Simulation summary

With DFT (r2SCAN), we obtain for intermetallic BaCu₂Ga₃ (Cmcm) a Ba 5d contribution to N(E_F) in states per eV per Ba atom of 0.32, a Cu 3d contribution to N(E_F) in states per eV per Cu atom of 0.076, a Ga 4s contribution to N(E_F) in states per eV per Ga atom of 0.018 and a Ga 4p contribution to N(E_F) in states per eV per Ga atom of 0.23.
Calculations on chrysoberyl-type BeCr₂O₄ with r2SCAN+U yield a largest local spin moment inside an integration sphere of 2.46 μB, a splitting between spin-up and spin-down bands averaged over the top 1 eV of filled states of 0.017 eV, an average spin splitting within 1 eV above the conduction band minimum of 0.027 eV and a relative energy of the lowest-lying non-altermagnetic spin structure (lowest altermagnet taken as zero) of 0.6 meV per magnetic atom. As measured, BeCr2O4 (Pnma) has an ordered moment of 1.55 μB (for Cr, 4.2 K, Cr I site).